First-principles data

At the PET-OMat-S (machine-learned potential) level, CsCl-type NiBe shows a modulus of rigidity (Hill average) of 87.06 GPa, an E_VRH of 225.7 GPa, a C11 of 240.9 GPa, a C12 of 156.8 GPa, a C44 of 141.1 GPa and a Hill-averaged Poisson ratio of 0.296. In the lab, NiBe (Pm-3m) shows a Young's modulus of 186 GPa (B2). According to PET-OMAD-S (machine-learned potential), YAlN2 (R-3m) has a modulus of rigidity (Hill average) of 94.39 GPa, an E_VRH of 244.7 GPa, a C11 of 346.6 GPa, a C12 of 152.5 GPa, a C13 of 94.96 GPa and a C33 of 422.7 GPa. At the PET-MAD-S 1.6 (machine-learned potential) level, TaNbN2 (P-6m2, #187) shows a modulus of rigidity (Hill average) of 219.3 GPa, an E_VRH of 522.8 GPa, a C11 of 545.4 GPa, a C12 of 148.7 GPa, a C13 of 108.8 GPa and a C33 of 732.0 GPa. At the DFT (r2SCAN) level, HgCd3S3Se (P3m1, #156) shows a modulus of rigidity (Hill average) of 16.04 GPa, an E_VRH of 44.09 GPa, a C11 of 81.88 GPa, a C12 of 51.08 GPa and a C13 of 42.67 GPa.